DFT results

DD-PBE0 on HSE06 geometries predicts that a pair made of a calcium-for-yttrium substitution and a nitrogen-for-oxygen substitution in cubic Y2O3 (Ia-3, no. 206) (charge +1, spin 1/2, on the Y site with 6 O at a mean 2.28 Å, about C1 symmetry, nucleus: Y with 5 O at 2.21 to 2.33 Å and 1 N at 2.61 Å, 2.61 Å from the atom with the most spin) (remark: the isotropic part lacks core polarization) has an isotropic hyperfine constant a of yttrium-89 of -8.82 MHz and an axial component b of the ⁸⁹Y hyperfine tensor (where A∥ = a + 2b) of -2.15 MHz.